crystal  case  functional  remark  ΔE_ads for the molecularly adsorbed state (negative = stable) [eV]
methylated a-SiO2 representing SiOCH, with surface densities of 2.8 nm⁻² for Si-CH3 and 1.4 nm⁻² for OH  benzaldehyde adsorbed, supercell area of 1.45 nm²  optB88-vdW//r2SCAN+rVV10  not checked against measurements; a lower, reacted state exists; one patch of a glass that a learned potential made; the slab may have a lower form  -1.01